Calculated properties

We ran HSE06+SOC on p-type carriers in zinc sulfide (ZnS) (P3m1, No. 156) and found that its Seebeck coefficient at 300 K (doping 1e+18 per cm³) is 542 μV/K, its Seebeck coefficient at 300 K (doping 1e+19 per cm³) is 347 μV/K, its Seebeck coefficient at 300 K (doping 1e+20 per cm³) is 176 μV/K and its Seebeck coefficient at 300 K (doping 1e+21 per cm³) is 61 μV/K.

We ran r2SCAN on Mg$_{2}$IrGe (P6$_{3}$/mmc, No. 194) and found that its quadrupole coupling size (Ir) is 140 MHz and its highest NQR line (Ir) is 69.9 MHz.

When Ba$_{8}$BiP$_{4}$ (F-43m, No. 216) is calculated with r2SCAN+rVV10, the net moment is 0.00 μB/atom.

We ran r2SCAN on TaNbPdPt (P4mm, No. 99) and found that its field gradient Vzz (Pt) is -21.8 ×10²¹ V/m² and its field gradient's asymmetry (Pt) is 0.00.

When Tm(OH)2Cl (P21/m) (at 300 K) is calculated with r2SCAN+rVV10, the heat capacity weighted anharmonic linewidth percent of frequency is 1.8.

When Pd4Pt (R-3m) is calculated with r2SCAN+SOC, the magnetic anisotropy constant is 3.11 MJ/m³, the magnetic anisotropy energy is 0.29 meV per magnetic atom, the magnetic anisotropy field is 27 T, the magnetic hardness parameter is 6.88 and the bound on the energy product is 16 kJ/m³.

When the point defect $\mathrm{O_{S}}$ in Y$_{3}$ONS$_{2}$ (C2/m, No. 12) (site 4i at 0.22 0 0.15, in the growth that favours it most) is calculated with r2SCAN with HSE06 band edges, the formation energy with Fermi level at valence band top (charge +1) is 1.12 eV and the formation energy with Fermi level at valence band top (charge 0) is 1.36 eV.

We ran r2SCAN+SOC on FeCoP (P-62m) and found that its orbital moments (spins along c, Fe) is 0.006 μB, its orbital moments (spins along c, Co) is 0.039 μB and its orbital moments (spins along a, Fe) is 0.018 μB.

We ran DD-RSH-CAM on the point defect $\mathrm{H_{i}}$ in ordered Ga$_{0.25}$Al$_{0.75}$Sb (P-43m, No. 215) and found that its transition level above valence band (+1/-1) is 0.62 eV and its transition level below conduction band (+1/-1) is 0.61 eV.

When Sr$_{2}$MgAu$_{2}$ (Immm, No. 71) is calculated with r2SCAN, the field gradient Vzz (Au) is 16.6 ×10²¹ V/m², the field gradient's asymmetry (Au) is 0.31, the quadrupole coupling size (Au) is 219 MHz and the highest NQR line (Au) is 112 MHz.

When La3GaO (C2/m) is calculated with r2SCAN+rVV10, the mean Bader charge (La) is 1.01 e, the mean Bader charge (Ga) is -1.62 e and the mean Bader charge (O) is -1.41 e.

We ran r2SCAN+rVV10 on the Mössbauer signal from 197Au nuclei in AgAuBr$_{3}$ (P-1, No. 2) and found that its quadrupole splitting (Au) is -1.08 mm/s, its field gradient Vzz (Au) is -9.48 ×10²¹ V/m² and its field gradient's asymmetry (Au) is 0.68.

When NaPu4O12 (C2/m) is calculated with HSE06, the theoretical band gap is 1.17 eV.

We ran r2SCAN on Mn2RhSe4 (Cm) and found that its rms displacement at 298 K (Se, a) is 0.102 Å, its rms displacement at 298 K (Se, b) is 0.093 Å and its rms displacement at 298 K (Se, c) is 0.091 Å.

When WFe$_{5}$ (P4/mmm, No. 123) is calculated with r2SCAN+SOC, the magnetic anisotropy constant is -2.73 MJ/m³ and the magnetic anisotropy energy is -0.25 meV per magnetic atom.

We ran r2SCAN on La$_{6}$IrO$_{12}$ (R-3, No. 148) and found that its field gradient Vzz (Ir) is 7.19 ×10²¹ V/m² and its field gradient's asymmetry (Ir) is 0.00.